Calculated properties

| compound | symmetry | case | theory | remark | result |
|---|---|---|---|---|---|
| near-surface diffusion of atomic P into the Rh(100) slab | - | 1.7 P/nm², surface → subsurface (2.15–4.3 Å), most stable sites | r²SCAN+rVV10 on rescaled rev-vdW-DF2 geometries | not checked against measurements; the saddle leads to a state with a displaced host atom | overall activation energy (no ZPE) 3.63 eV |
| α-cristobalite SiO2(101) surface with 2.4 OSi(CH3)3 and 2.4 OH groups per nm² | - | surface C atom (bonded to 3 H, and to S of the adsorbate; 0.8 Å below the adsorbate-free surface's top heavy atom) beside reacted SO2 (turned into CH3O2S (with CH3 from the slab, on Si)), adsorbate coverage of 0.61 per nm² | HSE06 ΔSCF on r²SCAN+rVV10 geometries | its lab check passed, but had no case like this; one of several forms of this termination; other products may be lower | C 1s core ionization energy (relative to the vacuum level of the surface with no adsorbate, calibrated using one experimental peak) 289.75 eV |
| Si–Si bond oxidation in Si(SiH3)(OH)2-SiH3 (Si cluster model) by aqueous HO2⁻ | - | cluster-continuum, 1 added explicit waters, etchant at 1 M, stepwise oxidative path | LC-ωPBE-D3(BJ)/SMD//B3LYP-D4 | this method missed its lab check; the change with temperature is unreliable; rough, as its top isn't a saddle; with so few waters the barrier may be far off | log10 of the pseudo-first-order Eyring rate constant per bond in s⁻¹ at 80 °C and 1 mol/L etchant 6.7 |
| OH-terminated α-Al2O3(0001) with 15.3 bridging OH nm⁻² | - | band of the O-H stretch of weakly hydrogen-bonded OH bonded to two Al (the higher in wavenumber of 2 such; 2 modes per cell) at the reacting site after the step Ru(chd)(CO)3 → Ru(chd)(CO)2* + CO (chd = 1,3-cyclohexadiene), in-plane cell area of 1.4 nm² | r²SCAN+rVV10 | such values missed their lab check in r2SCAN+rVV10; the product may have lower forms; rough for a hydrogen-bonded group | anharmonic wavenumber estimated from a Morse potential 3672 cm-1 |
| sinoite (Si2N2O) | - | Va_N–B_Si complex, most stable geometry for each charge state | HSE | not checked against measurements | formation energy relative to the unstrained crystal at -1.5% hydrostatic volume strain, defect charge 0 -146 meV; formation energy relative to the unstrained crystal at +1.5% hydrostatic volume strain, defect charge 0 146 meV; change in defect formation energy at -2% biaxial strain in the (001) plane for charge state 0 -228 meV; change in defect formation energy at +2% biaxial strain in the (001) plane for charge state 0 188 meV; strain-induced shift in formation energy for charge state q = 0, uniaxial stress along [100], ε = -1% -51 meV; strain-induced shift in formation energy for charge state q = 0, uniaxial stress along [100], ε = +1% 41 meV |
| hexagonal ZrB2 | P6/mmm, No. 191 | Nb_i defect | r²SCAN | not checked against measurements; may not be converged with the cell's size; it pushes an atom of B off its site | solution energy of Nb relative to bulk Nb 13.27 eV |
| isolated Pt adatom on Mo(110) under 1.5% biaxial compressive strain | - | - | r²SCAN+rVV10 | - | shortest distance to an Mo atom at the transition state of the lowest-barrier hop 2.47 Å; vertical distance above the clean surface's outermost atom at the saddle of the minimum-barrier hop 2.00 Å; Bader charge at the saddle point of the lowest-barrier hop -0.77 e; absolute value of the Hirshfeld-projected spin moment on the adatom, easiest-hop TS 0.00 Bohr magnetons |
| SiH2Cl adsorbed on Si-terminated MnP-type RhSi(011) (axes b < a < c) precovered with 4.4 CH2CHCH2 per nm² | - | in-plane cell area 1.58 nm² | rev-vdW-DF2 | the layer rearranges into a higher form than its reference, and a lower one may exist | net adsorbate charge (Bader partitioning of the electron density) 0.14 e; ΔWF on adsorption -0.01 eV; highest adsorbate normal-mode frequency (harmonic approximation) 2175 cm-1 |
| bare TiN(100) | - | Ru atom (bonded to 8 C) of intact adsorbed RuCpEt(CO)2, coverage 0.86 per nm² | r²SCAN on r²SCAN+rVV10 geometries | - | ground-state Bader charge of Ru 0.71 e; Bader charge on core-ionised Ru, counting the hole's positive charge 0.32 e; increase in the adsorbate's Bader electron population with the core hole (an overestimate of the charge transfer) 0.88 |
| a-InGaZnO4 (cooling rate 270 K/ps) | - | Zn atom (bonded to 4 O; 3.80 Å from the defect) at an O vacancy with one H 4.0 Å away (charge -1; as H on metal; the missing O was bonded to 2 In and 1 Ga; the metals nearest to the vacant site are Zn at 1.7 Å, In at 2.0 Å, In at 2.5 Å, Zn at 3.0 Å and Ga at 3.5 Å) | HSE06 on r²SCAN geometries | such values missed their lab check; a learned potential made the glass; it may ionize in a larger cell; metals trap two of the electrons, and in HSE06 such forms are almost never as stable as charge +1 | zinc-67 quadrupolar coupling C_Q -13.5 MHz |
| interstitially incorporated O close to where an amorphous HfO2 film meets a single layer of MoS2 | - | 0.0 Å into the monolayer MoS2 from interface 2, bonded to 1 Hf + 1 S at charge 0, bonded to 1 Hf + 1 S at charge -2 | HSE06+D3(BJ) | one site in one model; this method missed its lab check | a_iso (95Mo, atom with the most spin, q = -1) -3.9 MHz |
| zinc blende GaP | - | S_P–Cd_Ga complex, charge 0, atom: S with 3 Ga at 2.39 Å and 1 Cd at 2.61 Å, part of the defect | PBEsol ΔSCF on r²SCAN geometries | such values missed their lab check, which had only other elements; one k-point can split like atoms by about 0.3 eV | S 2p binding energy minus that of sulfur substituting for phosphorus in charge state +1 -0.51 eV |
| amorphous In-Ga-Zn-O (In:Ga:Zn = 3:1:1) | - | In atom (neighbours O at 2.05, 2.12, 2.14, 2.17, 2.23 and 2.63 Å; nearest metal In at 3.13 Å; 2.89 Å from the defect) at interstitial H (charge +1; as a hydroxyl; nearest metals In at 2.3 Å, In at 2.6 Å, In at 2.7 Å, In at 2.9 Å and In at 3.3 Å) | r²SCAN | not checked against measurements; a learned potential made the glass; includes a lasting rearrangement of the glass; without the cell's charged background, about 0.2 eV higher per unit of positive charge; with the core hole its sign may differ | initial-state ΔBE(In 1s) vs. the In mean in the defect-free film -0.45 eV; initial-state ΔBE(In 1s) vs. the same atom without the defect -0.41 eV |
| bare Si(100), with buckled dimers (p(2×2)) | - | C atom (in C8H21N2Si; bonded to 3 C and N; C-C 1.52 to 1.53 Å, C-N 1.53 Å) of reacted SiH2(NHtBu)2 (split into C8H21N2Si (on Si) and H (on Si)), coverage 0.42 per nm² | PBEsol ΔSCF on r²SCAN+rVV10 geometries | its lab check passed, but had no case like this; other products may be lower | C 1s core ionization energy (relative to the vacuum level of the surface with no adsorbate, calibrated using one experimental peak) 291.59 eV |
| vacuum-separated HfO2 (001) slab containing 6 cation layers and constructed from the monoclinic structure (space group P21/c) | - | 2 × 1 lateral supercell, no passivation, Dy_Hf ×2 and V_O ×1 per 53 Å² cell, dopants in the mid-slab layers | LDA on r²SCAN+rVV10 geometries | not checked against measurements | E_sol(Dy) per Dy, bixbyite Dy2O3 absorbed, monoclinic HfO2 expelled 0.775 eV per Dy; absolute change on doping in the vacuum-level difference between the two faces 0.44 eV |
| amorphous In-Ga-Zn oxide (In:Ga:Zn = 3:2:1) | - | O atom (bonded to 2 In and 1 Ga; 3.84 Å from the defect) at interstitial H (charge -1; as H on metal; nearest metals In at 1.8 Å, In at 1.9 Å, Zn at 3.0 Å, In at 3.2 Å and Ga at 3.2 Å) | r²SCAN | such values missed their lab check; a learned potential made the glass; usually not the lowest form at this charge; includes a lasting rearrangement of the glass | ¹⁷O C_Q 2.74 MHz; quadrupolar asymmetry parameter η_Q 0.80 |
| amorphous In-Ga-Zn-O (In:Ga:Zn = 2:3:1) | - | 13 non-hydroxyl O atoms (those within 4 Å of the defect) at interstitial H (charge +1; as a hydroxyl; nearest metals Ga at 2.5 Å, In at 2.7 Å, In at 2.9 Å, Zn at 3.1 Å and Ga at 3.1 Å) | r²SCAN | not checked against measurements; a learned potential made the glass; without the cell's charged background, about 0.2 eV higher per unit of positive charge | average O 1s XPS binding-energy shift (initial-state approximation, referenced to the same atoms without the defect) 0.15 eV |
| ligand-exchange pathway from Pt(CH2CHCH2)2 + SiCl(CH3)3 to Pt(CH2CHCH2)Cl + Si(CH2CHCH2)(CH3)3 in the gas phase | - | - | ωB97X-D3(BJ) | - | entropy of the singlet transition state for step 1 of 2 relative to the separated reactants at 298 K and 1 bar -171.4 J/(mol K); ZPE contribution to ΔH‡ referenced to infinitely separated reactants (singlet channel, step 1 of 2) 2.3 kJ/mol |
| reaction Co(iPr-amd)2(g) + 2 SiH3CH3(g) → CoSi2(s) + 2 CH3CH(CH3)NCCH2(g) + 2 CH3CN(g) + 2 C2H4(g) + 7 H2(g) | - | iPr-amd: N,N'-diisopropylacetamidinate | ωB97M-V with measured sublimation enthalpies and rev-vdW-DF2's formation energy of the solid | this method missed its lab check | ΔH(298 K) of reaction 6.08 eV |
| isolated manganese adatom on the (110) surface of tantalum subjected to 1.5% tensile biaxial strain | - | - | transition-state theory on RPBE with r²SCAN+rVV10's prefactor | not checked against measurements | jump rate per path along the easiest diffusion direction at 25 °C 2.2e+06 s⁻¹; jump rate per path along the easiest diffusion direction at 100 °C 3.7e+07 s⁻¹; jump rate per path along the easiest diffusion direction at 250 °C 9.2e+08 s⁻¹; jump rate per path along the easiest diffusion direction at 400 °C 5.5e+09 s⁻¹ |
| monoclinic ZrO2 | P21/c | Pb on Zr's site, charge -1, spin 1/2, about C1 symmetry, nucleus: O with 3 Zr at 2.10 to 2.22 Å and 1 Pb at 2.43 Å, 2.43 Å from the atom with the most spin | DD-PBE0 on HSE06 geometries | this charge is never the stable one | ¹⁷O A_iso -36.8 MHz; ¹⁷O dipolar hyperfine coupling T (A∥ = a_iso + 2T) -7.73 MHz; C_Q(¹⁷O) -1.38 MHz; net unpaired spin inside the atomic Voronoi polyhedron 0.055 electrons |
| elementary step SiH3N(C(CH3)(NCH(CH3)2))(CH(CH3)2)* → SiH2N(C(CH3)(NCH(CH3)2))(CH(CH3)2)* + H* over Cu(111) | - | - | rev-vdW-DF2 | this method missed its lab check; a lower, chelated state may have been missed | reaction barrier measured from the adsorbed reactant 0.04 eV |
| monoclinic HfO2 | P21/c | Sc on Hf's site next to interstitial Li, charge +1, spin 1/2, about C1 symmetry, nucleus: O with 3 Hf at 2.04 to 2.16 Å, 2.73 Å from the atom with the most spin | r²SCAN on HSE06 geometries | in a test radical the isotropic part was over 25% off the all-electron value | ¹⁷O A_iso -14.9 MHz; ¹⁷O dipolar hyperfine coupling T (A∥ = a_iso + 2T) -14.0 MHz |
| cubic Ni | Fm-3m, No. 225 | free-standing 0.47 nm diameter [111] nanowire, 10 atoms per period | RPBE on rescaled PBEsol geometries | a lower magnetic state may have been missed | highest atom-resolved magnetic moment 0.86 Bohr magnetons; lowest signed atom-resolved magnetic moment (positive along the largest moment) 0.77 Bohr magnetons; summed site magnetic moments Σm_i per 10-atom cell 8.18 Bohr magnetons |